Simulation summary

Formula & System & Theory & Remark & Result \\
\hline
noncentrosymmetric orthorhombic Pca2₁ polymorph of Hf0.5Zr0.5O2 & ε = +1% (biaxial), (011) film, Hf16Zr16O64 SQS supercell, uniform P reversal, oxygen moving across the cation planes via a Pbcm structure & GGA-PBEsol & not checked against measurements & polarization reversal barrier 153.1 meV per formula unit; spontaneous polarisation along c, taken as half the switched charge 68.2 μC/cm² \\
Pca2₁ Hf0.5Zr0.5O2 with 3.12% La on cation sites and 1.56% H on anion sites & zero external stress, single Zr16Hf15LaO63H SQS cell, concerted ferroelectric switching by O migration across the cation layers via Pbcm & r2SCAN+rVV10 & not checked against measurements & polarization reversal barrier 144.8 meV per formula unit; energy of the polarization-reversed state with respect to the starting state, for a fixed dopant arrangement 1.0 meV per formula unit; spontaneous polarisation along c, taken as half the switched charge 66.5 μC/cm² \\
Pca2₁ Hf0.5Zr0.5O2 with 6.25% Sc on cation sites and 3.12% Cl on anion sites & stress-free, single Hf15Zr15Sc2O62Cl2 special quasirandom structure, collective polarization reversal through the nonpolar tetragonal intermediate & r²SCAN & not checked against measurements; the tetragonal structure is distorted & polarization reversal barrier 79.8 meV per formula unit; energy of the polarization-reversed state with respect to the starting state, for a fixed dopant arrangement 21.1 meV per formula unit; spontaneous polarisation along c, taken as half the switched charge 49.7 μC/cm² \\
wurtzite Al0.67Sc0.33N co-doped with Zn (4.17% of cation sites) and Hf (4.17% of cation sites) & stress-free, single Al28Sc16Hf2Zn2N48 special quasirandom structure, collective polarization reversal through the hexagonal-BN-like intermediate & r2SCAN+rVV10 & not checked against measurements & polarization reversal barrier 60.3 meV per formula unit; energy of the polarization-reversed state with respect to the starting state, for a fixed dopant arrangement 7.7 meV per formula unit; spontaneous polarisation along c, taken as half the switched charge 105.1 μC/cm² \\
wurtzite-type AlN with iron substituted on 16.7% of the cation sites & zero stress, single Al40Fe8N48 SQS, lowest-energy unconstrained switching path found, 48 f.u. reversed & r²SCAN & not checked against measurements; an electronic state is unsure & polarization reversal barrier 83.0 meV per formula unit \\
noncentrosymmetric orthorhombic Pca2₁ polymorph of ZrO2 & biaxial strain 0% in the (101) film plane, domain-wall-free polarization switching through the t-phase & LDA & not checked against measurements & polarization reversal barrier 40.2 meV per formula unit; spontaneous polarisation along c, taken as half the switched charge 56.4 μC/cm² \\
In-doped polar orthorhombic ZrO2 (Pca2₁) with In on 6.25% of cation sites and charge-compensating vacancies on 1.56% of O sites & uniform switching through the tetragonal structure, (001) film, ε_biax = +2%, one quasirandom Zr30In2O63 cell & r2SCAN+rVV10 & not checked against measurements; the path passes a structure below both polar states; the tetragonal structure is no minimum here, so the path may pass by others & polarization reversal barrier 29.2 meV per formula unit \\
wurtzite GaN co-doped with Be (8.33% of cation sites) and Zr (8.33% of cation sites) & zero stress, single Ga40Be4Zr4N48 SQS, lowest-energy unconstrained switching path found, 48 f.u. reversed & GGA-PBEsol & not checked against measurements & polarization reversal barrier 96.6 meV per formula unit \\
wurtzite AlN co-doped with Ca (16.7% of cation sites) and Zr (16.7% of cation sites) & (0001) film under 0% biaxial strain, one quasirandom Al32Ca8Zr8N48 supercell, lowest of the unconstrained polarization-reversal paths found, 48 f.u. reversed & r2SCAN+rVV10 & not checked against measurements & polarization reversal barrier 32.9 meV per formula unit \\
Zn0.67Mg0.33O (wurtzite), Zr content 2.08% of cation sites, compensating cation vacancies 2.08% of cation sites & stress-free, single Zn30Mg16ZrO48 special quasirandom structure, collective polarization reversal through the hexagonal-BN-like intermediate & r²SCAN & not checked against measurements & polarization reversal barrier 33.2 meV per formula unit; energy of the polarization-reversed state with respect to the starting state, for a fixed dopant arrangement 1.7 meV per formula unit; spontaneous polarisation along c, taken as half the switched charge 71.9 μC/cm² \\
polar orthorhombic (Pca21) HfO2 with In on 6.25% of the cation sites and compensating vacancies on 1.56% of the O sites & (001) film at +2% biaxial strain, one quasi-random Hf30In2O63 cell, uniform polarization reversal through the tetragonal structure & r²SCAN & not checked against measurements; the tetragonal structure is no minimum here, so the path may pass by others & polarization reversal barrier 49.1 meV per formula unit; energy of the polarization-reversed state with respect to the starting state, for a fixed dopant arrangement 0.5 meV per formula unit; spontaneous polarisation along c, taken as half the switched charge 40.8 μC/cm² \\
wurtzite-type GaN with indium substituted on 8.33% of the cation sites & (0001) film under +2% biaxial strain, one quasirandom Ga44In4N48 supercell, lowest of the unconstrained polarization-reversal paths found, 48 f.u. reversed & r2SCAN+rVV10 & not checked against measurements & polarization reversal barrier 106.7 meV per formula unit \\
wurtzite Al0.75Sc0.25N with Ca on 2.08% of the cation sites and O on 2.08% of the anion sites & stress-free, one quasi-random Al35Sc12CaN47O cell, uniform polarization reversal through the layered hexagonal structure & GGA-PBEsol & not checked against measurements & polarization reversal barrier 94.1 meV per formula unit; energy of the polarization-reversed state with respect to the starting state, for a fixed dopant arrangement 10.8 meV per formula unit; spontaneous polarisation along c, taken as half the switched charge 113.8 μC/cm² \\
polar orthorhombic (Pca21) ZrO2 with Be on 3.12% of the cation sites and compensating vacancies on 1.56% of the O sites & (001) film at +2% biaxial strain, one quasi-random Zr31BeO63 cell, lowest unconstrained path found for polarization reversal in 32 formula units & GGA-PBEsol & not checked against measurements; the path passes a structure below both polar states; the saddle is unconfirmed & polarization reversal barrier 9.0 meV per formula unit \\
polar orthorhombic ZrO2 (space group Pca2_1) with 6.25% of the cations replaced by Ca and 12.5% by Nb & stress-free, one SQS (Zr26Nb4Ca2O64), homogeneous switching, polar layers become spacers and spacers become polar & GGA-PBEsol & not checked against measurements & polarization reversal barrier 38.0 meV per formula unit; energy of the polarization-reversed state with respect to the starting state, for a fixed dopant arrangement 4.6 meV per formula unit; spontaneous polarisation along c, taken as half the switched charge 52.9 μC/cm² \\
hexagonal wurtzite Zn0.67Mg0.33O having Li on 8.33% of its cation sites and compensating vacancies on 4.17% of its O sites & zero stress, single Zn28Mg16Li4O46 SQS, lowest-energy unconstrained switching path found, 48 f.u. reversed & LDA & not checked against measurements & polarization reversal barrier 39.1 meV per formula unit \\